When orthorhombic LaPTe [Pnma, No. 62] is calculated with r²SCAN+rVV10, the g(EF) is 0.058 per eV per atom.
We ran r2SCAN on tetragonal AuAg5 [P4/mmm, No. 123] and found that its silver 4d occupation number per atom is 9.9, its occupied Ag 4d band center relative to the Fermi level is -4.75 eV, its gold 5d occupation number per atom is 9.8 and its occupied Au 5d band center relative to the Fermi level is -4.34 eV.